Computed values

1. cubic MgZrPtPd(110) (F-43m, #216), film thickness 9.2 Å: DFT-HSE06 (remark: doubtful) electronic density of states near the Fermi level (within about 0.2 eV) 0.513 states/eV per atom
2. rhombohedral CuGePS(11-20) (R3m, #160), film thickness 5.6 Å: DFT-PBEsol workfunction 5.3 eV
3. Ta7NbN4 (P3m1), neutral Nb vacancy, 48-atom cell: DFT-HSE06 electronic density of states near the Fermi level (within about 0.4 eV) 0.351 states/eV per atom
4. monoclinic MgZr₃Ir₂NiAlGa (Pm, #6): DFT-r2SCAN electronic density of states near the Fermi level (within about 0.4 eV) 0.557 states/eV per atom, mixing energy relative to MgZr₃Ir₂NiAl₂ and MgZr₃Ir₂NiGa₂ in the Amm2 structure -0.178 meV/atom
5. tetragonal LaIrCoP₂ (I-4m2, #119), arsenic-on-phosphorus substitution, with 10% arsenic: DFT-r2SCAN unit-cell edge length a 3.810 angstrom, c-axis lattice parameter 11.85 angstrom, average nearest-neighbor distance at the 4-coordinate dopant site 2.431 angstrom, relative variation of the volume per atom 0.838 %
6. tetragonal AlSb(110) (P4₂/mnm, #136), film thickness 13.3 Å: DFT-PBEsol E_surf 0.6 J/m²
7. orthorhombic NbMoCo₂Si₂ (Pmn2₁, #31): DFT (LDA) computed VBM–CBM gap 0.0 eV
8. Al8AsSb7 (P3m1), Cd substituting for Al (site 6 of 8), 1 in 32: DFT-HSE06 computed energy gap between occupied and unoccupied states 0.000 eV
9. langasite Ba₃Fe₃Si₂TaO₁₄, neutral tantalum on the silicon site, 46-atom supercell: DFT-HSE06 (remark: not the ground state) computed maximum gap around the Fermi energy 2.595 eV, computed energy gap between occupied and unoccupied states 0.585 eV, net spin magnetisation per cell 29 μ_B, maximum site-projected spin moment 3.976 μ_B
10. triclinic Pd₈GaTe₂ (P-1, #2): r2SCAN+SOC electronic density of states near the Fermi level (within about 0.4 eV) 0.403 states/eV per atom
11. pyrochlore Ca₂Ru₂O₇: DFT-PBEsol (remark: doubtful: the cells may be in different spin or electronic states, so their differences needn't come from the stated change) electronic density of states near the Fermi level (within about 0.4 eV) 0.648 states/eV per atom
12. Fe5Rh3 (Im-3m): DFT-PBEsol Hill shear modulus 97.71 GPa, E_VRH 255.0 GPa, elastic stiffness c11 305.5 GPa, elastic stiffness c12 174.3 GPa, elastic stiffness c44 127.6 GPa, Hill-averaged Poisson ratio 0.305
13. monoclinic AgBS₂(100) (P2₁, #4), film thickness 13.0 Å: DFT-PBEsol computed direct band gap 1.498 eV
14. monoclinic Sc₃Pd₂Ge₄ (C2/m, #12), aluminum-on-germanium substitution (9-fold site), 1 in every 12 substituted: DFT-HSE06 electronic density of states near the Fermi level (within about 0.4 eV) 0.328 states/eV per atom
15. orthorhombic La₂YMn₄Sn₄ (Immm, #71): HSEsol (remark: not the ground state) net magnetization 1.6 μ_B/atom
16. tetragonal TaNb₁₄Sn (P4/mmm, #123), neutral tantalum on the niobium site (site 2 of 5), 32-atom supercell: DFT-r2SCAN electronic density of states near the Fermi level (within about 0.4 eV) 1.093 states/eV per atom
17. orthorhombic CuSiO₃ (Pmma, #51), bismuth-on-silicon substitution, 1 in every 6 substituted: rVV10 (remark: not the ground state) computed energy gap between occupied and unoccupied states 0.000 eV
18. Ca2Zn7Al (P-4m2), Sc substituting for Ca, 1 in 8: PET-OMat-S (machine-learned potential) substitution energy 0.2 eV
19. orthorhombic BaCaZnAs₂ (Cmc2₁, #36): PET-MAD-S 1.6 (machine-learned potential) mean atomic volume 27 Å³/atom
20. tetragonal GdSF (P4/nmm, #129), neutral vacant sulfur site, 24-atom supercell: DFT-PBEsol (remark: doubtful) net spin magnetisation per cell 56.22 μ_B, maximum site-projected spin moment 6.862 μ_B
21. ScHfRhCo (F-43m), (110) surface, 6.7 Å film: DFT-HSE06 computed VBM–CBM gap 0.0 eV
22. rhombohedral CdZn₅S₆ (R3, #146), chlorine-on-sulfur substitution (site 4 of 4), 1 in every 12 substituted: EV93 computed maximum gap around the Fermi energy 2.401 eV, computed energy gap between occupied and unoccupied states 0.000 eV
23. CaRuB (P4/nmm): HSEsol electronic density of states near the Fermi level (within about 0.4 eV) 0.430 states/eV per atom
24. monoclinic LiYbW₂O₈ (P2/c, #13), neutral vacant ytterbium site, 48-atom supercell: DFT-PBEsol average displacement of first-nearest-neighbor atoms away from the defect site -0.061 angstrom, maximum host-atom displacement 0.883 angstrom
25. monoclinic CaNd₂Ni₄Ga₂ (C2/m, #12): MACE-MPA-0 (machine-learned potential) bulk modulus B 76 GPa
26. tetragonal TaMoRu₅Co (I4mm, #107): SevenNet-0 (machine-learned potential) mean atomic volume 14 Å³/atom
27. orthorhombic Cd₂SnO₄ (Pbam, #55), platinum-on-tin substitution, 1 in every 4 substituted: DD-r2SCANH computed maximum gap around the Fermi energy 2.471 eV, computed energy gap between occupied and unoccupied states 2.471 eV
28. orthorhombic Hf₂Zn₃ (Cmcm, #63): DFT-PBEsol mean atomic volume 17 Å³/atom
29. trigonal AcHgO₆I (P312, #149), neutral copper interstitial, 27-atom supercell, elemental reference states: BLYP (remark: doubtful: it includes the strain energy of another functional's geometry) formation energy 2.0 eV
30. trigonal HfSnPtS₆ (P312, #149): rVV10 lowest ω_opt(Γ) (< 0 if imaginary) 31.83 cm⁻¹
31. cubic ZrRhZnIn(110) (F-43m, #216), film thickness 6.9 Å: DFT-HSE06 (remark: doubtful: it includes the strain energy of another functional's geometry) E_surf 1.4 J/m²
32. cubic AuCuSi(110) (F-43m, #216), film thickness 4.0 Å: DFT-PBEsol workfunction 4.7 eV